Simulation summary

We ran r2SCAN molecular dynamics on the recoil ejection of Br from the surface of bare amorphous InGaZnO₄ plus 6.0 HBr/nm² (kick along the outward normal to the Br atom, which has 1 Br-Zn bond to the surface and is outermost, 1.16 nm² cell at 0 K, one trajectory after a recoil of 4.982 eV) (remark: a learned potential made the glass) and found that its magnetic moment within the Br's atomic spheres (at 14.8 fs) is 0.00 μB, its magnetic moment within the Br's atomic spheres (at 31.3 fs) is 0.00 μB, its magnetic moment within the Br's atomic spheres (at 50.8 fs) is 0.00 μB, its magnetic moment within the Br's atomic spheres (at 73.3 fs) is 0.00 μB, its magnetic moment within the Br's atomic spheres (at 100.3 fs) is 0.00 μB and its magnetic moment within the Br's atomic spheres (at 131.8 fs) is 0.30 μB.